DFT results

Formula & Symmetry & Case & Theory & Remark & Result \\
\hline
Ga$_{2}$LiTe$_{2}$Cl$_{3}$ & Imm2 & - & DFT-r2SCAN & - & density 3.65 g/cm³; energy above competing phases 62 meV/atom; cohesive energy 3.07 eV/atom \\
ZrLuSb & I4/mmm & - & r2SCAN+rVV10 & - & formation energy -0.86 eV/atom \\
Ga$_{2}$Mg$_{2}$O$_{5}$ & P2$_{1}$ & - & G0W0 with the Bethe-Salpeter equation (from r2SCAN) & estimated for the indirect exciton, with the direct one at 5.36 eV & calculated optical gap by G0W0 and the Bethe-Salpeter equation 5.23 eV \\
Al3AsS3 & Pmm2 & gap: HSE06, wavelength: 589, thickness: 500 & r2SCAN with independent particles and HSE06's gap & - & spread of the onset of absorption between polarisations 0.91 eV; absorption coefficient at 589 nm 0.00 per μm; limiting solar efficiency of a film 500 nm thick 1.5 %; electronic permittivity by independent particles 5.25; Abbe number 18.2 \\